Calculated properties

| compound | space group | system | functional | remark | result |
|---|---|---|---|---|---|
| hydroxylated α-cristobalite SiO2(101) with 4.9 single silanols per nm² | - | reaction O-BiCl2* + Sb(SiMe3)3 → O-BiCl(Sb(SiMe3)2)* + SiMe3Cl (ligand swap with a co-reactant; following O-H* + BiCl3 → O-BiCl2* + HCl; the grafted Bi is bonded to one O of the surface), 1.63 nm² cell | RPBE//r2SCAN+rVV10 | not checked against measurements | activation barrier (from the adsorbed state) 0.85 eV; transition-state energy (relative to the separated reactants) 1.22 eV; reverse barrier (from the adsorbed products) 1.19 eV; overall barrier (largest rise from any state to a later one, desorption included) 1.22 eV |
| gaseous MgCp(NCO) | - | name: (cyclopentadienyl)(isocyanato)magnesium | G0W0@ωB97X-D3(BJ)//ωB97X-D3(BJ) | not checked against measurements | binding energy of occupied level 8 (counted from the highest, with levels of like energy grouped) 16.7 eV; binding energy of occupied level 9 (counted from the highest, with levels of like energy grouped) 18.0 eV; binding energy of occupied level 10 (counted from the highest, with levels of like energy grouped) 18.5 eV; binding energy of occupied level 11 (counted from the highest, with levels of like energy grouped) 23.0 eV; binding energy of occupied level 12 (counted from the highest, with levels of like energy grouped) 27.5 eV; binding energy of occupied level 13 (counted from the highest, with levels of like energy grouped) 27.5 eV |
| initially clean Cu(111) with 4.6 O atoms added per nm² | - | recoil ejection of CuO from the surface, kick along the outward normal to the group CuO as a whole with ligands that it shared with its neighbours, which has 9 Cu-Cu and 2 O-Cu bonds to the surface and whose Cu lies 1.10 Å below the highest atom, 0.66 nm² cell at 0 K, one trajectory after a recoil of 7.869 eV | r2SCAN molecular dynamics | - | greatest force pulling the CuO back 3.64 eV/Å; rise of the CuO at the greatest force 1.55 Å; angle of its flight from the normal (as the CuO comes clear) 51 degrees; kinetic energy of its lateral motion (as the CuO comes clear) 0.22 eV; kinetic energy of its rotation and vibration (as the CuO comes clear) 0.64 eV; kinetic energy of the slab (as the CuO comes clear) 0.49 eV |
| a-InGaZnO (In:Ga:Zn = 2:1:2) | - | Ga atom (bonded to 4 O; 3.62 Å from the defect) at an O vacancy holding one H (charge -1; as H on metal; the missing O was bonded to 1 In, 1 Ga and 1 Zn; nearest metals Ga at 1.8 Å, Zn at 1.9 Å, Zn at 2.5 Å, In at 2.7 Å and Ga at 3.6 Å) | LAK on r2SCAN geometries | such values missed their lab check; a learned potential made the glass; it may ionize in a larger cell; metals trap two of the electrons, and in HSE06 such forms are almost never as stable as charge +1 | quadrupole coupling C_Q of ⁷¹Ga 17.3 MHz |
| SiH2I2 adsorbed on the hydroxylated bixbyite In2O3 (111) surface (3.4 bridging OH nm⁻²) | - | coverage 0.56 per nm², intact | RPBE-D3//r2SCAN+rVV10 | not checked against measurements; at best metastable, as a reacted form is lower in r2SCAN+rVV10 | adsorption energy (negative if bound) -0.98 eV |
| AlN(10-10), with one OH on each top Al and one H on each top N | - | band of the antisymmetric Al-N stretch of NH bonded to three Al (9 modes per cell), 0.9 nm² cell | r2SCAN+rVV10 | - | harmonic wavenumber of the band's lowest mode 649 cm-1; harmonic wavenumber of the band's highest mode 687 cm-1 |
| ferroelectric orthorhombic HfO2 | - | Y_Hf-N_O, charge 0, at a 3-fold site of O, C1 symmetry | HSE06 at r2SCAN's lattice | - | bond length N-O (at the defect) 1.511 Å |
| ZrB2 | P6/mmm | vacancy-mediated Ga diffusion, on Zr's site, paired with a vacancy of Zr | PBEsol on r2SCAN geometries | not checked against measurements; activation energies built on it missed their lab check | migration barrier (within the (001) plane) 4.76 eV; upper bound on the migration barrier (in all three dimensions) 8.67 eV; top of the highest hop in which the guest moves (above the lowest guest-vacancy pair) 4.76 eV |
| a Ge dangling bond (backed by three Ge) near the interface of HfO2 on Ge(001) | - | 0.7 Å into the Ge from interface 2, the lower (001) face of Ge against HfO2, total charge 0, reaction: Ge-H + H2O → Ge-OH + H2 | HSE06 + transition-state theory with a kT/h prefactor | one path at one site in one model; may include a change elsewhere in the stack; not checked against measurements | log10 of the zero-point-corrected forward rate per second (at 125 °C) -4.4; log10 of the zero-point-corrected forward rate per second (at 400 °C) 2.9; log10 of the zero-point-corrected reverse rate per second (at 125 °C) -8.1; log10 of the zero-point-corrected reverse rate per second (at 400 °C) 0.7 |
| bare Mo2N(001) in its β phase | - | ordered monolayer of the carboxylic acid C19H38O2 (R-COOH → RCOO* + ½ H2, R = octadecyl), 5.54 molecules per nm², 1 per cell | rev-vdW-DF2 | this kind of calculation missed its lab check; r2SCAN+rVV10's magnetism here may be an artefact | monolayer thickness (from the uncoated surface's top atom to the molecules', not counting H) 23.8 Å |
| Ir | Fm-3m | Ti_Ir-H_i pair, 108-site supercell, 3.37 Å apart, sharing 3 host neighbours, H beside 6 Ir | RPBE on rescaled r2SCAN geometries | not checked against measurements | binding energy (positive if they attract) 0.051 eV |
| regular As-As bond with added NH near the interface of Al2O3 on As-terminated GaAs(001) | - | 1.0 Å into the GaAs from interface 1, the upper As-terminated (001) face of GaAs against Al2O3 | TASK | one site in one model; one charge is only metastable; a lower structure may be missing; the passivant doesn't stay bonded at the defect; the defect moves or rebonds away from this site; includes a wider rearrangement of the stack; the same calculation in HSE06 missed its lab check | transition level above valence band of GaAs (0/-1) -0.12 eV |
| bare Nb(110) surface | - | ordered monolayer of the thiol C12H26S (R-SH → RS* + ½ H2, R = dodecyl), 4.34 molecules per nm², 1 per cell | r2SCAN+rVV10 on rev-vdW-DF2 geometries | not checked against measurements | reaction energy per molecule (from the uncoated surface and the gas, negative if favourable) -3.93 eV; work function of the uncoated surface 4.67 eV |
| non-crystalline Ga-Zn oxide of metal composition Ga:Zn = 2:1 | - | Zn atom (bonded to 5 O; to 6 O without the defect; 2.34 Å from the defect) at an O vacancy (charge 0; the missing O was bonded to 2 Ga and 1 Zn; nearest metals Ga at 1.5 Å, Ga at 1.5 Å, Zn at 2.3 Å, Ga at 2.9 Å and Ga at 3.3 Å) | r2SCAN | not checked against measurements; a learned potential made the glass; with the core hole its sign may differ | initial-state Zn 1s binding-energy shift (relative to its element's mean in the defect-free film) 0.03 eV; initial-state Zn 1s binding-energy shift (relative to the same atom without the defect) 0.37 eV |
| Se-site-doped ZnSe (F-43m) with 6.9×10²⁰ Br atoms per cm³ (3.12% of that sublattice) | - | periodic array of neutral dopants, at the undoped r2SCAN lattice, no spin-orbit coupling | LAK on r2SCAN geometries | the same calculation in HSE06 missed its lab check; the sampled k-points may miss some valleys | rise of the absorption edge (undoped host with as many electrons in jellium) 1.192 eV; optical effective mass (undoped host with as many electrons in jellium) 0.400 m_e; unscreened plasma energy (undoped host with as many electrons in jellium) 1.54 eV |
| clean GaP(110) | - | etch step CCl4(g) → CCl3 (near the surface, with no covalent bond to it) + Cl (on 1 Ga) (CCl4 breaking its C-Cl bond), 1.25 nm² cell | rev-vdW-DF2//r2SCAN+rVV10 | not checked against measurements | adsorption energy before reaction (negative if bound) -0.42 eV; reaction energy (from the separated reactants to the product) -0.01 eV |